OFR2 gives a (010)-oriented NbW$_{2}$TiO$_{8}$ surface (Cmm2, No. 35) (10.3-Å-thick slab) (remark: doubtful: it includes the strain energy of another functional's geometry) a surface formation energy of 1.36 J/m².
DFT-PBEsol gives a (001)-oriented Ni$_{2}$RhNb surface (Pmmn, No. 59) (4.6-Å-thick slab) a surface formation energy of 2.82 J/m².
DFT-HSE06 gives ordered MgS$_{0.75}$Te$_{0.25}$ (P$\bar{4}$m2, No. 115) a calculated bandgap energy of 2.52 eV.
rVV10 predicts that AgNaCl$_{6}$ (P$\bar{1}$, No. 2) has a calculated width of the largest electronic gap close to E$_{F}$ of 1.502 eV and a calculated occupied-unoccupied gap of 0.671 eV.
DFT-r2SCAN predicts that a (11$\bar{2}$0)-oriented Ni$_{2}$Co$_{4}$Fe surface (R3m, No. 160) (4.9-Å-thick slab) has a magnetization M of 1.76 μB/atom.
DFT-r2SCAN predicts that a film, in (110) orientation, of Ir$_{4}$Mg (~13 Å thick ({210} of the parent cubic lattice), outermost Ir replaced by Ru) has a WF of 4.71 eV.
DFT-PBEsol predicts that a (010)-oriented VNbC surface (Pnma, No. 62) (8.9-Å-thick slab) has a surface formation energy of 3.31 J/m².
DFT-r2SCAN predicts that a (11$\bar{2}$0)-oriented Sn$_{2}$Si$_{7}$C surface (R3m, No. 160) (7.7-Å-thick slab) has a WF of 4.61 eV.
DFT-HSE06 predicts that a (100)-oriented CuNb$_{2}$Si$_{2}$ surface (Immm, No. 71) (5.5-Å-thick slab) has a WF of 4.44 eV.
PBEsol+D3 gives InAgCa$_{2}$Se$_{4}$ (I$\bar{4}$2m, No. 121) (remark: doubtful: it includes the strain energy of another functional's geometry) a formation energy per atom of -1.00 eV atom⁻¹.
DFT-HSE06 predicts that a strontium-for-indium substitution in IGZO (InGaZnO$_{4}$) (R3m, No. 160) (1 out of 4) has a calculated width of the largest electronic gap close to E$_{F}$ of 2.725 eV, a calculated occupied-unoccupied gap of 0.000 eV, a total magnetic moment per cell of 1 μ_B and a maximum site-projected spin moment of 0.087 μ_B. In experiments on undoped InGaZnO4 (phase not stated), the band gap is 3.4 eV.
DFT-PBEsol gives ordered Na$_{0.5}$Li$_{0.5}$TaS$_{2}$ (P$\bar{3}$m1, No. 164) (remark: without LO-TO splitting) a top zone-centre optical mode of 430 cm^-1.
DFT-r2SCAN gives a selenium-for-arsenic substitution (next to 3 Ga and 1 In) in ordered In$_{0.5}$Ga$_{1.5}$NAs (Pm, No. 6) (1 out of 8) a substitution energy of -0.54 eV.
v2-sregTM predicts that a (11$\bar{2}$0)-oriented InNi$_{2}$PdSb surface (P3m1, No. 156) (8.4-Å-thick slab) has a WF of 4.69 eV.
DFT-PBEsol predicts that MnFePd4Al8 (P2/m) has a calculated bandgap energy of 0.00 eV.
DFT-r2SCAN gives a cadmium-for-thallium substitution (site 1 of 2) in Tl$_{2}$LaRbI$_{6}$ (R3, No. 146) (1 out of 6) a calculated width of the largest electronic gap close to E$_{F}$ of 1.596 eV and a calculated occupied-unoccupied gap of 0.423 eV.
HSE06+D3 predicts that a 2D sheet of CdI2-type calcium iodide (P$\bar{3}$m1, No. 164) (4 ML) has a conduction-band effective mass of 0.57 mₑ.
DFT-r2SCAN gives a neutral lutetium vacancy in ZrScLuO$_{5}$ (Cmc2$_{1}$, No. 36) (32-atom cell, chemical potentials of the pure elements) an E$_{f}$ of 14.35 eV.
DFT-r2SCAN gives Ag$_{2}$Pd (Pnma, No. 62) a near-Fermi-level density of states (DOS, window half-width ≈ 0.4 eV) of 0.325 states/eV per atom.
DFT (LDA) gives a neutral gold vacancy in AuPd$_{2}$Ca$_{3}$ (Cmmm, No. 65) (24-atom supercell) a near-Fermi-level density of states (DOS, window half-width ≈ 0.4 eV) of 0.387 states/eV per atom.
DFT-PBEsol predicts that Ag$_{3}$Au$_{7}$ (C2/m, No. 12) has a bulk modulus of 158 GPa.
r2SCAN+SOC predicts that a neutral aluminum antisite on the tin site in SnAlS$_{2}$ (R$\bar{3}$m, No. 166) (28-atom supercell) has a near-Fermi-level density of states (DOS, window half-width ≈ 0.4 eV) of 0.146 states/eV per atom.
DFT-HSE06 gives a film, in (010) orientation, of PtZr$_{2}$Ge (thickness t ≈ 8 Å (ordered-cell indices), Pd substitution at the outermost Pt sites) a calculated bandgap energy of 0.00 eV.
MS-B86bl gives Pd$_{2}$Mo (R$\bar{3}$m, No. 166) a near-Fermi-level density of states (DOS, window half-width ≈ 0.2 eV) of 1.048 states/eV per atom and a Fermi velocity averaged over the Fermi surface of 4.254 10⁵ m/s.